{"compound": "Rb2Sc2F4Br3Cl", "space_group": "I4mm, No. 107", "system": "-1.5% equibiaxial strain in (001)", "method": "TASK", "calculated bandgap energy [eV]": 4.81}
{"compound": "NbPd2Al3", "space_group": "P4/mmm, No. 123", "method": "PBEsol+DMFT", "calculated bandgap energy [eV]": 0.00}
{"compound": "alpha-PbO2", "space_group": "Pbcn, No. 60", "system": "[001], [100] shear strain component = +3.6%", "method": "DFT-HSE06", "calculated bandgap energy [eV]": 0.38, "expt.": "unstrained PbO2 (β, P42/mnm): optical gap = 1.7 eV"}
{"compound": "Hf5Sc3In", "space_group": "Fmm2, No. 42", "method": "DFT-HSE06", "calculated bandgap energy [eV]": 0.00}
{"compound": "Li3PS4", "space_group": "I-42m, No. 121", "method": "TM", "calculated bandgap energy [eV]": 2.98}
{"compound": "Na2CaHfTe4", "space_group": "P2/m, No. 10", "system": "external pressure of 8 GPa", "method": "DFT-HSE06", "calculated bandgap energy [eV]": 0.45}
{"compound": "MgCdRh2N2", "space_group": "P4/mmm", "method": "WC", "calculated bandgap energy [eV]": 0.00}
{"compound": "Mg2CdZn3O6", "space_group": "P3m1, No. 156", "system": "+1.6% (10-10) biaxial strain, out-of-plane dimension fixed", "method": "DFT-HSE06", "calculated bandgap energy [eV]": 2.79}
{"compound": "Re2CoSn3", "space_group": "Cmmm, No. 65", "system": "using the Mn2CoSn3 cell parameters", "method": "PBEsol+DMFT", "calculated bandgap energy [eV]": 0.00}
{"compound": "InAlPAs", "space_group": "P3m1", "system": "+4.5% shear strain between [1-100] and [0001]", "method": "r2SCAN+D4", "calculated bandgap energy [eV]": 1.35}
{"compound": "MgCu4Sn", "space_group": "F-43m, No. 216", "method": "DFT (LDA)", "calculated bandgap energy [eV]": 0.00}
{"compound": "TaRh2B4", "space_group": "Immm, No. 71", "method": "DFT-HSE06", "calculated bandgap energy [eV]": 0.00}